Simulation summary

Compound & Space group & Theory & Energy of mixing from Pd and Pt in the Fm-3m structure [meV/atom] \\
\hline
L12 Pd3Pt & Pm-3m & SevenNet-l3i5 (machine-learned potential) & -27.48 \\